{"formula": "RaBaSe2", "sg": "R-3m", "case": "lattice parameters set to RaSrSe2 values", "xc": "GGA-PBEsol", "remark": "without LO-TO splitting", "top optical phonon [cm⁻¹]": 144}
{"formula": "AgHg2InS4", "sg": "I-42m", "xc": "PET-MAD-S 1.6 (machine-learned potential)", "elastic constant C44 [GPa]": 17.59, "Poisson's ratio (Hill average)": 0.403, "longitudinal speed of sound in a polycrystal [km/s]": 3.356, "transverse speed of sound in a polycrystal [km/s]": 1.351, "elastic Debye temperature [K]": 155.1}
{"formula": "MgAs2O4", "sg": "C2/m", "xc": "HSE", "theoretical band gap [eV]": 4.2}
{"formula": "D022 VAl3", "case": "+1% (110) biaxial strain", "xc": "HSE", "volume [Å³ per atom]": 15}
{"formula": "HgZn3Se3Te", "sg": "P3m1", "xc": "Stillinger-Weber (force field)", "lowest optical phonon at the zone centre (negative if imaginary) [cm⁻¹]": 37.70}
{"formula": "KNaMgTe2", "sg": "I-4m2", "xc": "WC", "energy of formation [eV per atom]": -1.0}
{"formula": "Rb3KCu4O4", "sg": "Imm2", "xc": "HSE12s", "volume [Å³ per atom]": 24}
{"formula": "Zn4Pd2GaAl", "sg": "P-6m2", "xc": "SevenNet-l3i5 (machine-learned potential)", "volume [Å³ per atom]": 16}
{"formula": "HfW3", "sg": "P4/mmm", "xc": "HSE", "energy of formation [eV per atom]": 0.2}
{"formula": "Hf2TiGeC4", "sg": "P3m1", "xc": "B3LYP", "theoretical band gap [eV]": 2.2}
{"formula": "NbAuAl", "sg": "P6_3/mmc", "xc": "GGA-PBEsol", "lowest optical phonon at the zone centre (negative if imaginary) [cm⁻¹]": 70.50, "resistivity from phonons at 300 K (in the basal plane) [μΩ cm]": 62.94, "resistivity from phonons at 300 K (along c) [μΩ cm]": 43.65, "electron-phonon coupling constant λ": 0.488, "electrons' mean free path at 300 K [nm]": 3.308}
{"formula": "In4NSbPAs", "sg": "Cm", "case": "+0.75% [010] uniaxial strain", "xc": "optB88-vdW", "energy relative to the unstrained cell [meV/atom]": 0.150, "uniaxial stress, positive in tension [GPa]": 0.173}
{"formula": "Hg2ZnSeTe2", "sg": "Imm2", "case": "-1.2% [100] uniaxial strain", "xc": "GGA-PBEsol", "energy relative to the unstrained cell [meV/atom]": 0.642, "uniaxial stress, positive in tension [GPa]": -0.568}
{"formula": "Sr2K2AsPO8", "sg": "Amm2", "xc": "GGA-PBEsol", "bulk modulus [GPa]": 66}
{"formula": "SrPdAs", "sg": "P6_3/mmc", "case": "lattice parameters set to SrPdP values", "xc": "LDA (VWN)", "density of states within about 0.2 eV of the Fermi level [states/eV per atom]": 0.588}
{"formula": "SnGeSSe3", "sg": "Pm", "xc": "rev-vdW-DF2", "energy of formation [eV per atom]": -0.2}
{"formula": "LaSnSbS6", "sg": "P312", "xc": "MACE-MPA-0 (machine-learned potential)", "volume [Å³ per atom]": 26}
{"formula": "TiAu5", "sg": "Cmmm", "xc": "EAM (force field)", "bulk modulus [GPa]": 151}
{"formula": "Ti4As5", "sg": "I4/m", "xc": "r²SCAN", "theoretical band gap [eV]": 0.0}
{"formula": "AgCuZnSiTe4", "sg": "I-4", "xc": "GGA-PBEsol", "elastic constant C33 [GPa]": 72.99, "elastic constant C44 [GPa]": 28.95, "highest zone-centre vibration of the computed cell [cm⁻¹]": 321.8, "Poisson's ratio (Hill average)": 0.325, "longitudinal speed of sound in a polycrystal [km/s]": 3.775, "transverse speed of sound in a polycrystal [km/s]": 1.924}
{"formula": "Cs2MoF5", "sg": "P4/mmm", "case": "-1.5% (001) biaxial strain", "xc": "HSE", "remark": "not the ground state", "volume [Å³ per atom]": 23}
{"formula": "CaMgZn2Al", "sg": "I-4m2", "case": "+1.5% (001) biaxial strain, out-of-plane dimension fixed", "xc": "PET-OMat-S (machine-learned potential)", "lowest optical phonon at the zone centre (negative if imaginary) [cm⁻¹]": 100.6}
{"formula": "ordered InAs0.8P0.2", "sg": "Imm2", "xc": "r2SCAN+D3(BJ)", "mean electron mass [electron masses]": 0.02}
{"formula": "ZrSn6", "sg": "Fm-3m", "xc": "GGA-PBEsol", "longitudinal speed of sound in a polycrystal [km/s]": 3.435, "transverse speed of sound in a polycrystal [km/s]": 1.444, "elastic Debye temperature [K]": 163.9}